Cu2CrS4 (copper chromium sulfide) in P-42m
functional: rVV10
remark: doubtful: the gap is so narrow that the bands may be inverted
average electron effective mass: 2.18 m0

HgZn3Se3Te in P3m1, Bi substituting for Te, 1 in 4
functional: r²SCAN+rVV10
remark: doubtful: the moment doesn't fit the electron count, so bands are partly filled on this k-mesh
calculated E_LUMO − E_HOMO: 0.000 eV

ScHf2TaC4 (scandium hafnium tantalum carbide) in P2/m
functional: DFT (LDA)
D(E) averaged from about 0.4 eV below to about 0.4 eV above EF: 0.162 states/eV per atom

Ti5MnRh4 in P4/mmm
functional: HSE03
calculated electronic band gap: 0.00 eV

PuPt2Si2 in P4/nmm
functional: DFT-HSE06
remark: not the ground state
calculated electronic band gap: 0.00 eV

PtSe in Fm-3m
functional: DFT-PBEsol
V/N: 17.7 Å³ per atom

La2ZnPtO6 (lanthanum zinc platinum oxide) in P21/c
functional: DFT-HSE06
calculated largest energy gap near the Fermi level: 3.399 eV
calculated E_LUMO − E_HOMO: 3.399 eV

U-Co-Al compound U2Co2Al in P4/mbm, (100) surface plane, 3.5 Å thick layer
functional: DFT (LDA)
remark: doubtful: it includes the strain energy of another functional's geometry
γ_surf: 2.34 J/m2